Computed values

We ran ωB97X-D3(BJ) on the product complex of the gas-phase ligand exchange V(N(CH3)2)4 + AlH3 → VH(N(CH3)2)3 + AlH2(N(CH3)2) (multiplicity = 2) and found that its length of the V–N bond that is cleaved in the reaction is 2.20 Å, its bond order (Mayer) of the V–N bond broken on going from reactants to products is 0.41, its length of the Al–H bond that is cleaved in the reaction is 3.96 Å, its bond order (Mayer) of the Al–H bond broken on going from reactants to products is 0.00, its V–H separation for the bond created by the reaction is 1.65 Å and its Mayer bond order of the V–H bond formed in the reaction is 0.91.